We ran DFT-r2SCAN on triclinic Ge1 Na4 O4 (P-1) and found that its net magnetization is 0.00 μ_B/atom.
When tetragonal BiOBr (P4/nmm) is calculated with rev-vdW-DF2, the net magnetization is 0.00 μ_B/atom.
When Hf3InC2 (P63/mmc) is calculated with DFT-r2SCAN, the net magnetization is 0.00 μ_B/atom.
We ran DFT-r2SCAN on trigonal B2 K3 Nb3 O12 (P31m) and found that its net magnetization is 0.00 μ_B/atom.
We ran DFT-r2SCAN on Fe3Pd8 (I4/mmm) and found that its net magnetization is 1.10 μ_B/atom.
When Li5InS4 (Pmmn) is calculated with r²SCAN+rVV10, the net magnetization is 0.00 μ_B/atom.
When orthorhombic Ga2 Mo3 O12 (Pbcn) is calculated with r²SCAN+U+rVV10, the net magnetization is 0.00 μ_B/atom.
We ran DFT-r2SCAN on rhombohedral Al3 B4 O12 Pr1 (R32) (remark: 4f moments left out) and found that its net magnetization is 0.00 μ_B/atom.
We ran DFT-r2SCAN on tetragonal B2 Mg2 Rh5 V1 (P4/mbm) (remark: the magnetic order is undecided) and found that its net magnetization is 0.00 μ_B/atom.
We ran r²SCAN+rVV10 on monoclinic Sb1 Se3 Y1 (P21/m) and found that its net magnetization is 0.00 μ_B/atom.
We ran DFT-r2SCAN on orthorhombic S3 Sb4 (Pnma) and found that its net magnetization is 0.00 μ_B/atom.
We ran DFT-r2SCAN on YRu2Ge2 (I4/mmm) and found that its net magnetization is 0.00 μ_B/atom.
When double perovskite NaLaMgWO6 (C2/m) is calculated with DFT-r2SCAN, the net magnetization is 0.00 μ_B/atom.
We ran DFT-r2SCAN on tetragonal Al4 La1 (I4/mmm) and found that its net magnetization is 0.00 μ_B/atom.
When Ba2Cu2O5 (Pna21) is calculated with r²SCAN+U, the net magnetization is 0.00 μ_B/atom.
When HfZr4C4 (I4/m) is calculated with DFT-r2SCAN, the net magnetization is 0.00 μ_B/atom.